{"compound": "AgAl₅", "space_group": "P6̄2m", "method": "DFT (LDA)", "cell volume per atom [Å^3/atom]": 16}
{"compound": "Mo₃S₂Se₂Te₂", "space_group": "P3m1", "method": "TM", "electronic DOS in a window of about ±0.2 eV centered on the Fermi energy [states/eV per atom]": 0.400}
{"compound": "Ni₂GeSb", "space_group": "P6̄m2", "method": "DFT-r2SCAN", "remark": "doubtful", "electronic DOS in a window of about ±0.2 eV centered on the Fermi energy [states/eV per atom]": 0.483}
{"compound": "germanium", "method": "DFT-PBEsol", "electronic DOS in a window of about ±0.4 eV centered on the Fermi energy [states/eV per atom]": 0.041}
{"compound": "BaAlIn3", "space_group": "I4mm", "method": "PET-OMAD-S (machine-learned potential)", "elastic tensor component C44 [GPa]": 19.74, "Voigt-Reuss-Hill Poisson ratio ν_VRH": 0.316, "v_L (polycrystal) [km/s]": 3.207, "polycrystalline shear wave velocity [km/s]": 1.664, "θ_D from the mean sound velocity [K]": 183.9}
{"compound": "TiTe2", "space_group": "P63mc", "method": "DFT (LDA)", "electronic DOS in a window of about ±0.2 eV centered on the Fermi energy [states/eV per atom]": 0.515}
{"compound": "CrMnCoSi", "space_group": "F4̄3m", "method": "SevenNet-0 (machine-learned potential)", "formation enthalpy [eV per atom]": -0.4}
{"compound": "WRu₃", "space_group": "I4/mmm", "method": "DFT-PBEsol", "electronic DOS in a window of about ±0.2 eV centered on the Fermi energy [states/eV per atom]": 0.842, "mean magnitude of the group velocity on the Fermi surface [10⁵ m/s]": 4.973, "G_H [GPa]": 186.8, "polycrystalline Young's modulus (Hill) [GPa]": 473.2, "elastic tensor component C11 [GPa]": 498.6, "elastic tensor component C12 [GPa]": 266.0}